Q: What does DFT (r2SCAN) give for the (001) face of monoclinic CoTi$_3$TaO$_{10}$ (C2/m, #12) (on: cation)?
A: The cation-site H$_2$O adsorption energy is -1.27 eV, the cation-site NH$_3$ adsorption energy is -1.90 eV and the E$_{ads}$(H$_2$O) − E$_{ads}$(NH$_3$) on a metal or metalloid ion is 0.63 eV.

Task: estimate the r2SCAN+U result for the (100) surface of Cr2IrNb3O12 (I41md) (on: cation) (remark: with the H2O split).
Answer: cation-site H$_2$O adsorption energy -1.99 eV and E$_{ads}$(H$_2$O) − E$_{ads}$(NH$_3$) on a metal or metalloid ion 0.63 eV

Q: What does DFT (r2SCAN) give for the (10$\bar{1}$0) face of 6H-perovskite Ba$_3$NiRu$_2$O$_9$ (on: cation)?
A: The cation-site H$_2$O adsorption energy is -0.87 eV, the cation-site NH$_3$ adsorption energy is -0.60 eV and the E$_{ads}$(H$_2$O) − E$_{ads}$(NH$_3$) on a metal or metalloid ion is -0.27 eV.

Task: estimate the DFT (r2SCAN) result for the (100) face of monoclinic Ta$_2$O$_5$ (C2/m, #12) (on: cation).
Answer: cation-site H$_2$O adsorption energy -0.89 eV, cation-site NH$_3$ adsorption energy -1.19 eV and E$_{ads}$(H$_2$O) − E$_{ads}$(NH$_3$) on a metal or metalloid ion 0.30 eV

Task: estimate the DFT (r2SCAN) result for the (01$\bar{1}$8) face of rhombohedral TlGa$_3$(BO$_3$)$_4$ (R$\bar{3}$, #148) (on: cation).
Answer: cation-site H$_2$O adsorption energy -1.18 eV, cation-site NH$_3$ adsorption energy -1.48 eV and E$_{ads}$(H$_2$O) − E$_{ads}$(NH$_3$) on a metal or metalloid ion 0.30 eV

Q: What does DFT (r2SCAN) give for the (001) face of orthorhombic ScP$_5$O$_{14}$ (Pnma, #62) (on: cation)?
A: The cation-site H$_2$O adsorption energy is -1.27 eV, the cation-site NH$_3$ adsorption energy is -1.57 eV and the E$_{ads}$(H$_2$O) − E$_{ads}$(NH$_3$) on a metal or metalloid ion is 0.30 eV.

Task: estimate the r2SCAN+U result for the (001) face of triclinic Ca$_2$Mo$_3$O$_8$ (P$\bar{1}$, #2).
Answer: cation-site H$_2$O adsorption energy -1.12 eV, cation-site CO adsorption energy -0.36 eV and E$_{ads}$(CO) − E$_{ads}$(H$_2$O) on a metal or metalloid ion 0.76 eV

Q: What does r2SCAN+U give for the (110) face of tetragonal CoO$_2$ (I4$_1$/amd, #141) (on: cation) (remark: with the H2O split)?
A: The cation-site H$_2$O adsorption energy is -1.29 eV.

Q: What does DFT (r2SCAN) give for the (0001) face of trigonal LiHgAl$_3$Si$_3$O$_{12}$ (P$\bar{3}$, #147) (on: cation)?
A: The cation-site H$_2$O adsorption energy is -0.88 eV, the cation-site NH$_3$ adsorption energy is -1.32 eV and the E$_{ads}$(H$_2$O) − E$_{ads}$(NH$_3$) on a metal or metalloid ion is 0.43 eV.

Task: estimate the DFT (r2SCAN) result for the (132) surface of Ce7Y2Pt2Pa2O24 (Imm2) (remark: with the H2O split).
Answer: cation-site H$_2$O adsorption energy -1.97 eV and E$_{ads}$(H$_2$O) − E$_{ads}$(NH$_3$) on a metal or metalloid ion 0.42 eV

Q: What does r2SCAN+U give for the (001) surface of Ti2GeO6 (C2/m) (on: cation)?
A: The cation-site H$_2$O adsorption energy is -0.83 eV, the cation-site NH$_3$ adsorption energy is -1.30 eV and the E$_{ads}$(H$_2$O) − E$_{ads}$(NH$_3$) on a metal or metalloid ion is 0.47 eV.

Task: estimate the DFT (r2SCAN) result for the (01$\bar{1}$2) face of rhombohedral Rh$_2$Mo$_3$O$_{12}$ (R$\bar{3}$, #148) (on: cation).
Answer: cation-site H$_2$O adsorption energy -1.74 eV, cation-site NH$_3$ adsorption energy -2.38 eV and E$_{ads}$(H$_2$O) − E$_{ads}$(NH$_3$) on a metal or metalloid ion 0.64 eV

Q: What does r2SCAN+U give for the (112) face of tetragonal HgMoO$_4$ (I4$_1$/a, #88) (on: cation)?
A: The cation-site H$_2$O adsorption energy is -0.80 eV, the cation-site NH$_3$ adsorption energy is -1.19 eV and the E$_{ads}$(H$_2$O) − E$_{ads}$(NH$_3$) on a metal or metalloid ion is 0.39 eV.

Task: estimate the r2SCAN+U result for the (31$\bar{1}$) face of monoclinic VSbO$_5$ (Cc, #9) (remark: with the H2O split).
Answer: cation-site H$_2$O adsorption energy -2.82 eV

Q: What does DFT (r2SCAN) give for the (110) face of orthorhombic Pr$_2$Ti$_3$O$_8$Cl$_2$ (Pbcn, #60)?
A: The cation-site H$_2$O adsorption energy is -1.29 eV, the cation-site NH$_3$ adsorption energy is -1.20 eV and the E$_{ads}$(H$_2$O) − E$_{ads}$(NH$_3$) on a metal or metalloid ion is -0.09 eV.

Q: What does DFT (r2SCAN) give for the (100) surface of La2W2O9 (P-1)?
A: The cation-site H$_2$O adsorption energy is -0.93 eV, the cation-site NH$_3$ adsorption energy is -0.96 eV and the E$_{ads}$(H$_2$O) − E$_{ads}$(NH$_3$) on a metal or metalloid ion is 0.03 eV.

Task: estimate the r2SCAN+U result for the (100) face of cubic PbV$_2$O$_7$ (Pa$\bar{3}$, #205) (on: cation).
Answer: cation-site H$_2$O adsorption energy -1.13 eV, cation-site NH$_3$ adsorption energy -1.57 eV and E$_{ads}$(H$_2$O) − E$_{ads}$(NH$_3$) on a metal or metalloid ion 0.44 eV

Q: What does DFT (r2SCAN) give for the (110) surface of MnGeO4 (Cmmm) (on: cation) (remark: with the H2O split)?
A: The cation-site H$_2$O adsorption energy is -1.73 eV and the E$_{ads}$(H$_2$O) − E$_{ads}$(NH$_3$) on a metal or metalloid ion is -0.33 eV.

Task: estimate the DFT (r2SCAN) result for the (112) face of double perovskite Ca$_2$ScOsO$_6$ (on: cation) (remark: with the H2O split).
Answer: cation-site H$_2$O adsorption energy -2.46 eV and E$_{ads}$(CO) − E$_{ads}$(H$_2$O) on a metal or metalloid ion 0.84 eV

Q: What does r2SCAN+U give for the (010) face of monoclinic TiO?
A: The cation-site H$_2$O adsorption energy is -0.63 eV, the cation-site NH$_3$ adsorption energy is -0.81 eV and the E$_{ads}$(H$_2$O) − E$_{ads}$(NH$_3$) on a metal or metalloid ion is 0.17 eV.

Q: What does DFT (r2SCAN) give for the (112) face of tetragonal Ce$_3$Pd$_2$O$_8$ (I4/mmm, #139) (on: cation) (remark: with the H2O split)?
A: The cation-site H$_2$O adsorption energy is -1.52 eV and the E$_{ads}$(H$_2$O) − E$_{ads}$(NH$_3$) on a metal or metalloid ion is 0.36 eV.

Task: estimate the r2SCAN+U result for the (100) surface of Cu2Fe2Mo3O12 (Pbcn) (on: cation).
Answer: cation-site H$_2$O adsorption energy -0.66 eV, cation-site NH$_3$ adsorption energy -0.89 eV and E$_{ads}$(H$_2$O) − E$_{ads}$(NH$_3$) on a metal or metalloid ion 0.23 eV

Q: What does DFT (r2SCAN) give for the (10-11) surface of PdSiO3 (R-3) (on: cation)?
A: The cation-site H$_2$O adsorption energy is -1.35 eV, the cation-site NH$_3$ adsorption energy is -1.90 eV and the E$_{ads}$(H$_2$O) − E$_{ads}$(NH$_3$) on a metal or metalloid ion is 0.55 eV.

Task: estimate the DFT (r2SCAN) result for the (001) face of monoclinic Sr$_3$W$_2$O$_9$ (C2/c, #15).
Answer: cation-site H$_2$O adsorption energy -0.78 eV, cation-site CO adsorption energy -0.28 eV and E$_{ads}$(CO) − E$_{ads}$(H$_2$O) on a metal or metalloid ion 0.50 eV